Simulation summary

We ran mTASK on a neutral La vacancy (5-fold site) in La$_2$Sb [P4/nmm] (24-atom cell) (remark: doubtful: the run may have ended in a false, metastable or unconverged electronic or spin state) and found that its density of electronic states g(E) within roughly 0.4 eV on either side of the Fermi level is 0.726 states/eV per atom.

When a neutral Cu-on-Pt antisite in Pt2CuIn [I4/mmm] (32-atom cell) is calculated with r2SCAN+SOC, the density of electronic states g(E) within roughly 0.4 eV on either side of the Fermi level is 0.281 states/eV per atom.

We ran BEEF-vdW on Hf$_8$C$_3$As$_2$N$_3$ [P$\bar{3}$m1] and found that its density of electronic states g(E) within roughly 0.4 eV on either side of the Fermi level is 0.256 states/eV per atom.

When Hf$_2$ZrCrN$_4$ [Pmmm] is calculated with DFT (LDA), the density of electronic states g(E) within roughly 0.4 eV on either side of the Fermi level is 0.405 states/eV per atom, the spin polarization P close to the Fermi level is 7.22 % and the largest atomic spin magnetic moment is 2.219 μ_B.

We ran rVV10 on a Zr atom occupying a Ti lattice site in TiClI$_2$ [Ama2] (1 in 8) and found that its density of electronic states g(E) within roughly 0.4 eV on either side of the Fermi level is 0.841 states/eV per atom, its spin polarization P close to the Fermi level is 26.78 %, its net spin magnetic moment per cell is 1.348 μ_B and its largest atomic spin magnetic moment is 0.197 μ_B.

We ran MS-PBEl on a neutral Se vacancy in LaYSeS [R3m] (28-atom cell) and found that its density of electronic states g(E) within roughly 0.4 eV on either side of the Fermi level is 0.475 states/eV per atom.

When neutral interstitial Cu in In$_3$Al$_5$P$_6$Sb$_2$ [Cm] (48-atom cell) is calculated with HSEsol (remark: doubtful: a label or description may not fit the structure that was computed), the density of electronic states g(E) within roughly 0.4 eV on either side of the Fermi level is 0.050 states/eV per atom.

We ran DFT-PBEsol on Ta$_3$V$_2$C$_5$ [R$\bar{3}$m] and found that its density of electronic states g(E) within roughly 0.4 eV on either side of the Fermi level is 0.429 states/eV per atom.